PET-OMat-S (machine-learned potential) run on Ag2CuSnSe4 [#82], neutral Cu antisite on the Sn site, 32-atom supercell, elemental reference states finished: defect formation energy = 1.7 eV